{"formula": "Al2O3 film on the GaN(0001) substrate", "case": "O atom (bonded to 3 Al at 1.84 to 1.95 Å; 2.7 Å from the defect's centre; 3.2 Å into the amorphous Al2O3 from the interface at the Ga face (0001) of GaN) at an O vacancy (charge +2; 1.1 Å into the amorphous Al2O3 from the interface at the Ga face (0001) of GaN) in a stack", "xc": "PBEsol ΔSCF on HSE06 geometries", "remark": "atoms' shifts narrowly missed their lab check; one small model of the interface; the glass has partly ordered; includes a wider rearrangement of the stack", "XPS binding-energy shift of O 1s from the same atom's defect-free value [eV]": 0.68, "contribution of initial-state effects to the oxygen 1s XPS shift compared with the same atom without the defect [eV]": 0.71, "final-state term of ΔEB(O 1s) relative to the same atom in the defect-free model [eV]": -0.03}
{"formula": "SiO2 on polar 4H-SiC surfaces", "case": "O atom (bonded to 1 Si at 1.59 Å and 1 Sb at 1.94 Å with an angle of 142°; bonded to the added Sb; 4.8 Å into the amorphous SiO2 from the interface at the Si face (0001) of 4H-SiC) at a Si dangling bond (backed by three O) with Sb in place of the Si (charge 0; 4.8 Å into the amorphous SiO2 from the interface at the Si face (0001) of 4H-SiC) in a stack", "xc": "HSE06 ΔSCF", "remark": "atoms' shifts narrowly missed their lab check; one small model of the interface", "XPS binding-energy shift of O 1s from the same atom's defect-free value [eV]": -0.95}
{"formula": "SiO2-covered Si(001)", "case": "O atom (bonded to 2 Si at 1.61 to 1.64 Å with an angle of 134°; 3.1 Å from the defect's centre; 0.3 Å into the amorphous SiO2 from the interface) at a Si dangling bond (backed by three O) with added OH (charge 0; 2.6 Å into the amorphous SiO2 from the interface) in a stack", "xc": "PBEsol ΔSCF on HSE06 geometries", "remark": "atoms' shifts narrowly missed their lab check; one small model of the interface", "XPS binding-energy shift of O 1s from the same atom's defect-free value [eV]": 0.16, "contribution of initial-state effects to the oxygen 1s XPS shift compared with the same atom without the defect [eV]": 0.21, "final-state term of ΔEB(O 1s) relative to the same atom in the defect-free model [eV]": -0.05}
{"formula": "fluorinated monoclinic HfO2(-111), with 18.3 F per nm²", "case": "O atom (bonded to C and Si, and to Hf of the surface) of intact adsorbed SiMe3(OMe), coverage 0.76 per nm²", "xc": "PBEsol ΔSCF on r2SCAN+rVV10 geometries", "remark": "not checked against measurements; the surface is metastable, as it has a lower form; a bond of the surface opens", "core-level O 1s binding-energy shift (relative to O bonded to C and Si in gaseous SiMe3(OMe)) [eV]": 2.44}
{"formula": "In-Ga-Zn oxide (amorphous, 2:3:1 metal atomic ratio)", "case": "hydroxyl's O at interstitial H (charge -1; with two electrons trapped on metals)", "xc": "HSE06 ΔSCF on r2SCAN geometries", "remark": "a learned potential made the glass; without the cell's charged background, about 0.2 eV higher per unit of positive charge; some sites may ionize in a larger cell; some sites aren't minima in HSE06; some sites include a lasting rearrangement of the glass; most sites are probably less stable than at charge +1", "O 1s ⟨ΔEb⟩ over the 3 sites with bonds to 3 In (zero at the mean O binding energy of the film without defects) [eV]": 0.85, "O 1s core-level binding energy shift relative to the O average in the defect-free film, averaged over the 7 sites bonded to 1 In and 1 Ga [eV]": 0.64, "O 1s core-level binding energy shift relative to the O average in the defect-free film, averaged over the 3 sites bonded to 1 In and 1 Zn [eV]": 0.59}
{"formula": "hydroxylated α-Al2O3(0001), with 15.3 bridging OH per nm²", "case": "O atom (in C4H10AlO; bonded to C and Al; accepting an H bond from O) of the adsorbed product of the step O-H* + AlMe2(OiPr) → O-AlMe(OiPr)* + CH4, coverage 0.73 per nm²", "xc": "r2SCAN ΔSCF on r2SCAN+rVV10 geometries", "remark": "its lab check passed, but had no case like this; the product may have lower forms", "O 1s chemical shift referenced to the substrate's own O 1s line [eV]": 0.39, "O 1s XPS shift due to initial-state effects, measured from the substrate's own peak [eV]": 0.06, "final-state component of the O 1s CLS (referenced to the substrate line) [eV]": 0.33}
{"formula": "(100)-oriented orthorhombic Hf0.5Zr0.5O2 on amorphous SiO2", "case": "O atom (bonded to 1 Si at 1.65 Å, 1 Zr at 2.07 Å and 1 Hf at 2.47 Å; 3.6 Å from the defect's centre; at the interface) at an O vacancy with added 2 H (charge +2; 0.7 Å into the amorphous SiO2 from the interface) in a stack", "xc": "r2SCAN ΔSCF on HSE06 geometries", "remark": "atoms' shifts narrowly missed their lab check; one small model of the interface; the alloy is an ordered stand-in; includes a wider rearrangement of the stack", "XPS binding-energy shift of O 1s from the same atom's defect-free value [eV]": 0.66}
{"formula": "amorphous HfO2/amorphous InGaZn4O7 heterostructure", "case": "O atom (bonded to 1 H at 1.01 Å, 1 Zn at 1.99 Å and 2 Hf at 2.13 to 2.66 Å; bonded to the added H; 0.4 Å into the amorphous HfO2 from the interface) at a Zn vacancy with added H (charge -1; 1.4 Å into the amorphous InGaZn4O7 from the interface) in a stack", "xc": "r2SCAN ΔSCF on HSE06 geometries", "remark": "atoms' shifts narrowly missed their lab check; one small model of the interface; includes a wider rearrangement of the stack; the passivant doesn't stay bonded at the defect", "O 1s chemical shift from the average binding energy in the bulk-like region of the amorphous HfO2 in the absence of the defect [eV]": 1.23}
{"formula": "amorphous In2O3", "case": "O atom (of a hydroxyl; neighbours In at 2.17 Å (which has 5 O), In at 2.33 Å (6 O), In at 2.43 Å (5 O); H at 0.995 Å; 1.0 Å from the defect) at interstitial H (charge -1; as a hydroxyl; nearest metals In at 2.5 Å, In at 2.6 Å, In at 2.8 Å, In at 2.8 Å and In at 3.0 Å)", "xc": "LAK ΔSCF on r2SCAN geometries", "remark": "a learned potential made the glass; it may ionize in a larger cell; metals trap two of the electrons, and in HSE06 such forms are almost never as stable as charge +1; includes a lasting rearrangement of the glass; without the cell's charged background, about 0.2 eV higher per unit of positive charge", "ΔBE(O 1s) relative to the O mean in the defect-free film [eV]": 1.11}
{"formula": "MgO", "case": "Al_Mg–Ga_Mg pair, charge 0, atom: O with 1 Al at 1.93 Å, 4 Mg at 1.97 to 2.34 Å and 1 Ga at 2.34 Å, 1.9 Å from the defect", "xc": "HSE06 ΔSCF on r2SCAN geometries", "remark": "such values missed their lab check", "ΔBE(O 1s) vs. defect-free bulk [eV]": -0.44}
{"formula": "amorphous In-Zn-O with In:Zn = 2:1", "case": "O atom (neighbours Zn at 1.86 Å (which has 4 O), In at 2.09 Å (5 O), In at 2.09 Å (6 O)), quenched, defect-free, sample ID 6", "xc": "r2SCAN ΔSCF", "remark": "not checked against measurements; a learned potential made the glass", "ΔBE(O 1s) relative to the O mean in the defect-free film [eV]": -0.05}
{"formula": "In-Ga-Zn oxide (amorphous, 3:2:1 metal atomic ratio)", "case": "O atom (neighbours In at 2.10 Å (which has 5 O), In at 2.11 Å (6 O), In at 2.11 Å (5 O); 3.02 Å from the defect) at an O vacancy holding one H (charge -1; as H on metal; the missing O was bonded to 2 In and 1 Ga; nearest metals In at 1.9 Å, In at 2.1 Å, Ga at 2.4 Å, Ga at 3.3 Å and Ga at 3.4 Å)", "xc": "LAK ΔSCF on r2SCAN geometries", "remark": "not checked against measurements; a learned potential made the glass; it may ionize in a larger cell; metals trap two of the electrons, and in HSE06 such forms are almost never as stable as charge +1; without the cell's charged background, about 0.2 eV higher per unit of positive charge", "ΔBE(O 1s) relative to the O mean in the defect-free film [eV]": -1.06}
{"formula": "amorphous HfO2/amorphous Al2O3 heterostructure", "case": "O atom (bonded to 4 Al at 1.81 to 2.04 Å; 4.4 Å from the defect's centre; 4.1 Å into the amorphous Al2O3 from the interface) at an O vacancy (charge +2; 3.1 Å into the amorphous Al2O3 from the interface) in a stack", "xc": "HSE06 ΔSCF", "remark": "atoms' shifts narrowly missed their lab check; one small model of the interface; atoms move off their sites; the defect has rebonded away from its first site", "O 1s chemical shift from the average binding energy in the bulk-like region of the amorphous Al2O3 in the absence of the defect [eV]": 1.56}
{"formula": "HfO2/SiO2/Si(001)", "case": "O atom (bonded to 3 Hf at 1.98 to 2.16 Å; 1.6 Å from the defect's centre; 0.9 Å into the amorphous HfO2 from the SiO2/HfO2 interface nearest the channel's upper face) at an O vacancy (charge 0; 1.6 Å into the amorphous HfO2 from the SiO2/HfO2 interface nearest the channel's upper face) in a stack", "xc": "HSE06 ΔSCF", "remark": "atoms' shifts narrowly missed their lab check; one small model of the interface; atoms move off their sites; the defect has rebonded away from its first site; includes this model's interface dipole", "O 1s core-level shift relative to the mean binding energy inside the defect-free amorphous SiO2 on the channel's upper face [eV]": -1.49}
{"formula": "monoclinic ZrO2", "case": "Ge_Zr–Nb_Zr pair, charge +1, atom: O with 1 Ge at 1.93 Å, 1 Nb at 2.13 Å and 1 Zr at 2.20 Å, 1.9 Å from the defect", "xc": "r2SCAN ΔSCF", "remark": "such values missed their lab check", "O 1s binding energy shift with respect to the corresponding site in the pristine bulk [eV]": 0.48, "O 1s XPS chemical shift vs. the mean of all oxygen sites in the defect-free crystal [eV]": 0.26, "initial-state contribution to the O 1s core-level shift relative to the same site in the perfect crystal [eV]": 0.63, "ΔEB(O 1s) due to final-state effects (vs. the same site in the pristine host) [eV]": -0.15}
{"formula": "amorphous Al2O3/amorphous In3GaZn2O8 heterostructure", "case": "O atom (bonded to 3 Al at 1.79 to 1.94 Å; 4.3 Å from the defect's centre; 4.4 Å into the amorphous Al2O3 from the other interface) at an O vacancy (charge +2; 3.3 Å into the amorphous Al2O3 from the interface) in a stack", "xc": "HSE06 ΔSCF", "remark": "atoms' shifts narrowly missed their lab check; one small model of the interface; includes a wider rearrangement of the stack", "O 1s chemical shift from the average binding energy in the bulk-like region of the amorphous Al2O3 in the absence of the defect [eV]": 0.98}
{"formula": "TaN(100) (cubic, clean, distorted)", "case": "O atom (bonded to H, and to Ta of the surface) of intact adsorbed OH, adsorbed at a surface density of 0.65 × 10¹⁴ per cm²", "xc": "r2SCAN ΔSCF on r2SCAN+rVV10 geometries", "remark": "not checked against measurements; the thin slab distorts; the surface is metastable, as it has a lower form; the slab is probably too thin, so it may be 0.4 eV off", "EB(O 1s) + Φ(adsorbate-free surface) − EB(O 1s of O bonded to 2 H in gas-phase H2O) [eV]": -5.19, "oxygen 1s chemical shift (initial-state part, relative to oxygen bonded to 2 H in H2O vapour, after adding the work function of the surface without adsorbates) [eV]": -0.74, "final-state (FS) term of the O 1s CLS (ref. O bound to 2 H in H2O gas, adsorbate-free surface WF added) [eV]": -4.45}
{"formula": "In-Ga-Zn oxide (amorphous, 3:1:2 metal atomic ratio)", "case": "O atom (neighbours Zn at 1.97 Å (which has 4 O), In at 2.10 Å (6 O), In at 2.19 Å (4 O), In at 2.42 Å (7 O); 3.58 Å from the defect) at an O vacancy (charge 0; the missing O was bonded to 3 In and 1 Ga; nearest metals In at 1.9 Å, In at 2.1 Å, In at 2.3 Å, Ga at 2.9 Å and Zn at 3.3 Å)", "xc": "HSE06 ΔSCF on r2SCAN geometries", "remark": "not checked against measurements; a learned potential made the glass", "ΔBE(O 1s) relative to the O mean in the defect-free film [eV]": -0.55}
{"formula": "amorphous In-Ga-Zn oxide (In:Ga:Zn = 5:1:6)", "case": "O atom (neighbours Zn at 1.91 Å (which has 4 O), Zn at 1.93 Å (4 O), In at 2.11 Å (4 O); 2.7 Å from the defect) at interstitial H (charge -1; as H on metal; nearest metals Zn at 1.7 Å, In at 1.9 Å, Zn at 2.2 Å, Zn at 3.3 Å and In at 3.5 Å)", "xc": "HSE06 ΔSCF on r2SCAN geometries", "remark": "not checked against measurements; a learned potential made the glass; usually not the lowest form at this charge; without the cell's charged background, about 0.2 eV higher per unit of positive charge", "ΔBE(O 1s) relative to the O mean in the defect-free film [eV]": -0.40}
{"formula": "amorphous In-Ga-Zn oxide (In:Ga:Zn = 1:3:2)", "case": "O atom (neighbours Ga at 1.82 Å (which has 4 O), Zn at 1.87 Å (3 O), Zn at 1.90 Å (4 O); 2.38 Å from the defect) at an O vacancy holding two H (charge 0; as two H on metals; the missing O was bonded to 1 Ga and 3 Zn; nearest metals Zn at 1.7 Å, Zn at 2.0 Å, Ga at 2.3 Å, Zn at 2.9 Å and Ga at 3.2 Å)", "xc": "r2SCAN ΔSCF", "remark": "not checked against measurements; a learned potential made the glass", "ΔBE(O 1s) relative to the O mean in the defect-free film [eV]": -1.13}
{"formula": "monoclinic-phase (001) HfO2 on top of a-SiO2", "case": "O atom (bonded to 4 Hf at 2.08 to 2.22 Å; 2.6 Å from the defect's centre; 2.4 Å into the monoclinic HfO2 from the interface) at an O vacancy (charge -2; 3.4 Å into the monoclinic HfO2 from the interface) in a stack", "xc": "HSE06 ΔSCF", "remark": "atoms' shifts narrowly missed their lab check; one small model of the interface", "XPS binding-energy shift of O 1s from the same atom's defect-free value [eV]": -0.57}
{"formula": "amorphous Ga-Zn oxide (Ga:Zn = 1:1)", "case": "O atom (of a hydroxyl; neighbours Ga at 1.86 Å (which has 4 O), Zn at 2.02 Å (4 O); H at 0.986 Å; 0.99 Å from the defect) at interstitial H (charge +1; as a hydroxyl; nearest metals Ga at 2.3 Å, Ga at 2.3 Å, Zn at 2.4 Å, Ga at 2.7 Å and Zn at 3.0 Å)", "xc": "LAK ΔSCF on r2SCAN geometries", "remark": "a learned potential made the glass; includes a lasting rearrangement of the glass; without the cell's charged background, about 0.2 eV higher per unit of positive charge", "ΔBE(O 1s) relative to the O mean in the defect-free film [eV]": 1.27}
{"formula": "amorphous Ga-Zn-O with Ga:Zn = 2:1", "case": "O atom (neighbours Ga at 1.84 Å (which has 4 O), Zn at 1.92 Å (5 O), Zn at 2.02 Å (4 O), Zn at 2.18 Å (4 O)), quenched, defect-free, sample ID 6", "xc": "r2SCAN ΔSCF", "remark": "not checked against measurements; a learned potential made the glass", "ΔBE(O 1s) relative to the O mean in the defect-free film [eV]": -0.29}
{"formula": "In-Ga-Zn oxide (amorphous, 1:3:6 metal atomic ratio)", "case": "O atom (neighbours Ga at 1.94 Å (which has 4 O), Zn at 2.00 Å (4 O), Zn at 2.05 Å (3 O), Zn at 2.10 Å (3 O); 2.64 Å from the defect) at interstitial H (charge -1; as H on metal; nearest metals Zn at 1.6 Å, Zn at 1.7 Å, Zn at 2.9 Å, Zn at 3.1 Å and Zn at 3.2 Å)", "xc": "LAK ΔSCF on r2SCAN geometries", "remark": "not checked against measurements; a learned potential made the glass; usually not the lowest form at this charge; includes a lasting rearrangement of the glass; without the cell's charged background, about 0.2 eV higher per unit of positive charge", "ΔBE(O 1s) relative to the O mean in the defect-free film [eV]": 0.11}